Computed values

Ti₂Sr₃O₆ in Immm by r2SCAN+U => Vzz at the Ti nucleus -3.76 ×10²¹ V/m², EFG asymmetry parameter η at the Ti site 0.77, absolute value of the nuclear quadrupole coupling constant of titanium 22.5 MHz, maximum titanium nuclear quadrupole resonance (NQR) frequency 4.51 MHz
BiTiSbO6 in P312 by DFT-r2SCAN => Vzz at the O nucleus 6.38 ×10²¹ V/m², EFG asymmetry parameter η at the O site 0.88, absolute value of the nuclear quadrupole coupling constant of oxygen 3.95 MHz, maximum oxygen nuclear quadrupole resonance (NQR) frequency 1.07 MHz
GaNi₃Zr₂ in P6₃/mmc by DFT-r2SCAN => Vzz at the Zr nucleus 0.68 ×10²¹ V/m², EFG asymmetry parameter η at the Zr site 0.00, absolute value of the nuclear quadrupole coupling constant of zirconium 2.91 MHz, maximum zirconium nuclear quadrupole resonance (NQR) frequency 0.873 MHz, Vzz at the Ni nucleus 0.73 ×10²¹ V/m², EFG asymmetry parameter η at the Ni site 0.79
ZnPd₂Mg in P4/mmm by DFT-r2SCAN => Vzz at the Mg nucleus -0.68 ×10²¹ V/m², EFG asymmetry parameter η at the Mg site 0.00, absolute value of the nuclear quadrupole coupling constant of magnesium 3.25 MHz, maximum magnesium nuclear quadrupole resonance (NQR) frequency 0.975 MHz, Vzz at the Pd nucleus 5.11 ×10²¹ V/m², EFG asymmetry parameter η at the Pd site 0.80
Cr3CoP4 in Pm by DFT-r2SCAN => Vzz at the Co nucleus 1.71 ×10²¹ V/m², EFG asymmetry parameter η at the Co site 0.75, absolute value of the nuclear quadrupole coupling constant of cobalt 17.4 MHz, maximum cobalt nuclear quadrupole resonance (NQR) frequency 3.49 MHz
SnAgRbTe₃ in P2₁/m by r2SCAN+rVV10 => Vzz at the Rb nucleus -1.95 ×10²¹ V/m², EFG asymmetry parameter η at the Rb site 0.40, absolute value of the nuclear quadrupole coupling constant of rubidium 6.31 MHz, maximum rubidium nuclear quadrupole resonance (NQR) frequency 3.24 MHz, Vzz at the Ag nucleus 1.23 ×10²¹ V/m², EFG asymmetry parameter η at the Ag site 0.04
Ru₅W₂TiB₂ in P4/mbm by DFT-r2SCAN => Vzz at the Ti nucleus -2.73 ×10²¹ V/m², EFG asymmetry parameter η at the Ti site 0.00, absolute value of the nuclear quadrupole coupling constant of titanium 16.3 MHz, maximum titanium nuclear quadrupole resonance (NQR) frequency 3.50 MHz, Vzz at the W nucleus -22.4 ×10²¹ V/m², EFG asymmetry parameter η at the W site 0.46
AlCrFe₂ in P4/mmm by DFT-r2SCAN => Vzz at the Fe nucleus -0.40 ×10²¹ V/m², EFG asymmetry parameter η at the Fe site 0.00, Vzz at the Cr nucleus 1.94 ×10²¹ V/m², EFG asymmetry parameter η at the Cr site 0.00, absolute value of the nuclear quadrupole coupling constant of chromium 7.04 MHz, maximum chromium nuclear quadrupole resonance (NQR) frequency 3.52 MHz
SnAs₂Po₄ in R-3m by r2SCAN+rVV10 => Vzz at the As nucleus -0.75 ×10²¹ V/m², EFG asymmetry parameter η at the As site 0.00, absolute value of the nuclear quadrupole coupling constant of arsenic 5.65 MHz, maximum arsenic nuclear quadrupole resonance (NQR) frequency 2.83 MHz
Ir₂Rh₅Ni₂ in P-1 by DFT-r2SCAN => Vzz at the Ni nucleus -0.97 ×10²¹ V/m², EFG asymmetry parameter η at the Ni site 0.28, absolute value of the nuclear quadrupole coupling constant of nickel 3.80 MHz, maximum nickel nuclear quadrupole resonance (NQR) frequency 1.93 MHz
Fe₂Ba₂Ge₂N in C2/m by DFT-r2SCAN => Vzz at the Ba nucleus 3.09 ×10²¹ V/m², EFG asymmetry parameter η at the Ba site 0.51, absolute value of the nuclear quadrupole coupling constant of barium 17.7 MHz, maximum barium nuclear quadrupole resonance (NQR) frequency 9.20 MHz, Vzz at the Fe nucleus -4.22 ×10²¹ V/m², EFG asymmetry parameter η at the Fe site 0.27
ZnAmSbO in P4/nmm by DFT-r2SCAN => Vzz at the Zn nucleus -0.87 ×10²¹ V/m², EFG asymmetry parameter η at the Zn site 0.00, absolute value of the nuclear quadrupole coupling constant of zinc 2.57 MHz, maximum zinc nuclear quadrupole resonance (NQR) frequency 0.772 MHz, Vzz at the Sb nucleus -3.96 ×10²¹ V/m², EFG asymmetry parameter η at the Sb site 0.00